Simulation summary

crystal & space group & system & theory & remark & result \\
\hline
Ti₂Ru & Cmcm & - & rev-vdW-DF2 & doubtful: it includes the strain energy of another functional's geometry & energy relative to the P4/mmm structure -28.21 meV/atom \\
Ta₄Pd & Fmmm & - & EAM (force field) & doubtful: it relaxed to a cell whose proportions differ from the given one's by over 8%; without LO-TO splitting & highest zone-center phonon frequency 166 cm-1 \\
InHSe & P1̄ & - & PET-MAD-S 1.6+D3(BJ) (machine-learned potential) & - & volume 23.8 Å³/atom \\
Zn₂SiGeSe₆ & R3 & ε_[0001] = +1.5%, uniaxial & PET-OMat-S+D3(BJ) (machine-learned potential) & - & lowest optical phonon at the zone centre (negative if imaginary) 56.95 cm⁻¹ \\